Computed values

LaFe2AlO6 (space group Imm2) was studied in PBEsol, where its net magnetic moment μ equals 0.6 Bohr magnetons per atom. Within MS-PBEl, the (110) surface of BaCa2Mg (space group P4/mmm) (5.5 Å film) (remark: doubtful: it includes the strain energy of another functional's geometry) is found to have a surface energy σ of 0.4 J/m^2. H(i)^{×} in Mg2ScPd3 (space group P4/mmm) (24-site supercell, all Δμ = 0 relative to the elemental phases) was studied in PET-OMat-S (machine-learned potential), where its defect formation energy equals -0.1 eV. Within DSH, Tl2PdBr4 (space group P4/mmm) is found to have a theoretical energy gap between occupied and unoccupied states of 2.760 eV. Within PBEsol, O(i)^{×} in La4Zn3Bi8 (space group Fmm2) (30-site supercell, all Δμ = 0 relative to the elemental phases) is found to have a defect formation energy of -2.5 eV. Within MACE-MPA-0 (machine-learned potential), Hf2TaZr3GaBi2 (space group Amm2) is found to have a speed of sound (shear waves, polycrystal) of 2.152 km/s and a Debye characteristic temperature from elastic data of 255.9 K. AgPt3Cu2Al10 (space group Amm2) was studied in EAM (force field), where its volume equals 15 Å3/atom. Ti2Pt9In (space group P4/mmm) was studied in r2SCAN+rVV10, where its theoretical band gap E_g equals 0.0 eV. Hg(In) in RhCu2In (space group P4/mmm) (1/8 substitution) was studied in r2SCAN, where its electronic density of states near the Fermi level (within about 0.4 eV) equals 0.280 states/eV per atom. LiRhSe2 (space group P-3m1) was studied in N12, where its theoretical band gap E_g equals 0.4 eV. SrRu2O6 (space group P-31m) was studied in AM05 (remark: doubtful: it includes the strain energy of another functional's geometry), where its ΔH_f equals -1.4 eV per atom. Cl(Mg) in MgC2 (space group P42/mnm) (1/16 substitution) was studied in rev-vdW-DF2, where its net spin magnetisation per cell equals 0.998 μ_B and its maximum site-projected spin moment equals 0.309 μ_B.